[PBEsol] Ru4NbTaTi2 [P4/mmm, #123], 2 + 2 superlattice: D(E) averaged from about 0.4 eV below to about 0.4 eV above EF = 0.715 states/eV per atom
[r2SCAN] SnBiPtPd [P3m1, #156], 1 + 1 superlattice: D(E) averaged from about 0.4 eV below to about 0.4 eV above EF = 0.418 states/eV per atom
[PBE] PdPtGe2 [P21/c], 2 + 2 superlattice: D(E) averaged from about 0.4 eV below to about 0.4 eV above EF = 0.293 states/eV per atom
[r2SCAN] PtLaSi [I41md, #109]: D(E) averaged from about 0.4 eV below to about 0.4 eV above EF = 0.610 states/eV per atom
[PBEsol] Al2NiCo [P4/mmm, #123]: D(E) averaged from about 0.4 eV below to about 0.4 eV above EF = 0.553 states/eV per atom, spin polarisation in the vicinity of the Fermi level = 0.51 %, maximum local spin moment = 0.412 μB
[PBEsol] Zr2CN [P-3m1, #164], 1 + 1 superlattice: D(E) averaged from about 0.4 eV below to about 0.4 eV above EF = 0.339 states/eV per atom
[LDA] HfCo2Si [P4/mmm]: D(E) averaged from about 0.4 eV below to about 0.4 eV above EF = 0.675 states/eV per atom
[PBEsol] Nb2Ta2Si3Ge [Pm, #6]: D(E) averaged from about 0.4 eV below to about 0.4 eV above EF = 0.431 states/eV per atom
[r2SCAN] ReScCaSrO6 [F-43m, #216], 1 + 1 superlattice: D(E) averaged from about 0.4 eV below to about 0.4 eV above EF = 0.246 states/eV per atom
[LDA] HgCdAs4 [F222, #22], 1 + 1 superlattice: D(E) averaged from about 0.4 eV below to about 0.4 eV above EF = 0.144 states/eV per atom
[r2SCAN] Ta2ZrNbSi3Ge [Pm], 1 + 1 superlattice: D(E) averaged from about 0.4 eV below to about 0.4 eV above EF = 0.441 states/eV per atom
[PBE] CoNiAsP [P3m1], 3 + 3 superlattice: D(E) averaged from about 0.4 eV below to about 0.4 eV above EF = 0.621 states/eV per atom
[RPBE] NbTaTiHfN4 [P2/m, #10], 1 + 1 superlattice: D(E) averaged from about 0.4 eV below to about 0.4 eV above EF = 0.403 states/eV per atom
[LDA] W3Mo [R-3m, #166]: D(E) averaged from about 0.4 eV below to about 0.4 eV above EF = 0.527 states/eV per atom
[PBE] OsRu [P-6m2, #187], 1 + 1 superlattice: D(E) averaged from about 0.4 eV below to about 0.4 eV above EF = 0.701 states/eV per atom, orientationally averaged unscreened plasma frequency = 8.576 eV, intraband plasma frequency ωp (E ∥ ab) = 8.160 eV, ωp ∥ c = 9.352 eV, product of resistivity and electron mean free path, averaged over directions = 5.075 10⁻¹⁶ Ω m², ρλ perpendicular to the c-axis = 5.748 10⁻¹⁶ Ω m²
[PBE] SnCu4Mg2Si [P-6m2, #187], 1 + 1 superlattice: D(E) averaged from about 0.4 eV below to about 0.4 eV above EF = 0.239 states/eV per atom
[PBEsol] HfZrV2Re2 [Imm2], 1 + 1 superlattice: D(E) averaged from about 0.4 eV below to about 0.4 eV above EF = 0.632 states/eV per atom
[PBEsol] InAlCa [P-4m2, #115], 2 + 2 superlattice: D(E) averaged from about 0.4 eV below to about 0.4 eV above EF = 0.501 states/eV per atom
[r2SCAN+D3(BJ)] NbTaSe2Te2 [P3m1, #156] (remark: doubtful: the average over energy may be far from the value at the Fermi level itself, and can even change the other way): D(E) averaged from about 0.4 eV below to about 0.4 eV above EF = 0.689 states/eV per atom
[PW91] MoVN2 [P-6m2, #187]: D(E) averaged from about 0.4 eV below to about 0.4 eV above EF = 0.435 states/eV per atom
[revPBE] LuScPBi [P2/m, #10], 1 + 1 superlattice: D(E) averaged from about 0.4 eV below to about 0.4 eV above EF = 0.418 states/eV per atom
[r2SCAN] Ti4CN [I-4m2, #119]: D(E) averaged from about 0.4 eV below to about 0.4 eV above EF = 0.519 states/eV per atom
[optB88-vdW] Ru4Zn2SnGe [P4/mmm], 2 + 2 superlattice: D(E) averaged from about 0.4 eV below to about 0.4 eV above EF = 0.994 states/eV per atom
[r2SCAN] PtIrMo4Nb2 [Pm, #6]: D(E) averaged from about 0.4 eV below to about 0.4 eV above EF = 0.991 states/eV per atom
[PBE] TiHfB2 [Pmc21, #26]: D(E) averaged from about 0.4 eV below to about 0.4 eV above EF = 0.519 states/eV per atom
[SCAN] VWO4 [Pnc2, #30]: D(E) averaged from about 0.4 eV below to about 0.4 eV above EF = 0.365 states/eV per atom, spin polarisation in the vicinity of the Fermi level = 69.44 %, maximum local spin moment = 2.087 μB
[r2SCAN+D3(BJ)-ATM] WNb [Pm-3m, #221], 1 + 1 superlattice: D(E) averaged from about 0.4 eV below to about 0.4 eV above EF = 0.630 states/eV per atom
[PBEsol] VLi2Se2 [Fmm2, #42]: D(E) averaged from about 0.4 eV below to about 0.4 eV above EF = 0.529 states/eV per atom, spin polarisation in the vicinity of the Fermi level = 73.71 %, maximum local spin moment = 2.514 μB
[PBE+D3(BJ)] SnZrSe2S2 [Pm, #6], 3 + 3 superlattice: D(E) averaged from about 0.4 eV below to about 0.4 eV above EF = 0.192 states/eV per atom
[revTPSS] Mo2Ti2CN [Imm2, #44]: D(E) averaged from about 0.4 eV below to about 0.4 eV above EF = 0.714 states/eV per atom
[r2SCAN] Pt3Co3MoFe [P-4m2, #115], 1 + 1 superlattice: D(E) averaged from about 0.4 eV below to about 0.4 eV above EF = 0.760 states/eV per atom, spin polarisation in the vicinity of the Fermi level = -23.63 %, maximum local spin moment = 3.192 μB
[LDA] ThZn2 [P6/mmm]: D(E) averaged from about 0.4 eV below to about 0.4 eV above EF = 0.947 states/eV per atom